Simulation summary

With DFT (r2SCAN), we obtain for Ti3BiTe in P2_1/m, #11 a bulk resistivity times mean free path along the axis where the product is largest of 71.6 ×10⁻¹⁶ Ω m².

With DFT (r2SCAN), we obtain for Sr2PtAg2 in Cmcm, #63 a bulk resistivity times mean free path along the axis where the product is largest of 30.2 ×10⁻¹⁶ Ω m².